DFT results

compound	symmetry	system	functional	remark	result
cubic Li₂MgSi	P4̄3m	zinc dopant on a lithium site (site 1 of 3), sublattice concentration 1/16	DFT-LDA	doubtful: it includes the strain energy of another functional's geometry	substitution energy 0.86 eV
orthorhombic Cu₂ZnSnS₂Se₂	Fmm2	neutral sulfur vacancy, pure-element reservoirs, 32-atom supercell	MACE-MPA-0 (machine-learned potential)	-	defect formation energy 1.79 eV
CoNiSi4	Imma	neutral Si vacancy (next to 1 Co and 3 Ni), 24-atom cell, from the pure elements	PET-OMat-S (machine-learned potential)	-	defect formation energy 1.81 eV
tetragonal AgBiOTe	P4/nmm	(100) surface, 8.1-Å-thick slab	DFT-LDA	doubtful: it includes the strain energy of another functional's geometry	surface energy 0.53 J/m²
monoclinic GeSiAs₂O	Cc	-	GGA-PBEsol	-	lattice constant a 10.54 Å; lattice constant b 6.343 Å; lattice constant c 6.096 Å; density 4.345 g/cm³; mean distance to the nearest neighbour 1.988 Å; β of the conventional cell 90.43 °
ordered Sb₂Se₂.₅S₀.₅	-	2D form	GGA-PBEsol	-	mean distance to the nearest neighbour 2.602 Å; height between the outermost atoms 6.889 Å; lattice constant a 3.907 Å; lattice constant b 14.06 Å; mean distance from S to its nearest neighbour 2.487 Å; mean distance from Se to its nearest neighbour 2.637 Å
GaAl2P3	I-4m2	-	HSE06@PBE	-	computed band gap 2.27 eV
rhombohedral VMn₂AlO₆	R3	-	GGA-PBE	not the ground state	density 4.728 g/cm³; mean distance to the nearest neighbour 1.918 Å; lattice constant a 5.036 Å; lattice constant c 13.61 Å; mean distance from Mn to its 6 nearest neighbours 2.068 Å